Computed values

When Ba2La2CuAgO8 (Amm2) is calculated with DFT (PBEsol), the DOS within ~0.4 eV of E<sub>F</sub> is 0.248 states/eV per atom.

When HfSnTe4 (P-3m1) (at 2 GPa) is calculated with HSE06+D3(BJ), the DOS within ~0.4 eV of E<sub>F</sub> is 0.197 states/eV per atom.